ordered Hf0.5Ti0.5Ru [Fm-3m, cubic] by r²SCAN => bulk modulus B0 217 GPa
YNb5C6 (yttrium niobium carbide) [C2/m, monoclinic] by GGA-PBEsol => bulk modulus B0 284 GPa